Computed values

Compound; Space group; Theory; Electronic DOS in a window of about ±0.4 eV centered on the Fermi energy [states/eV per atom]; Spin polarisation near the Fermi level [%]; max. atomic spin moment m_s [μB]
monoclinic Mn2FePtNi8 intermetallic; Cm, monoclinic; WC; 0.866; -15.29; 3.408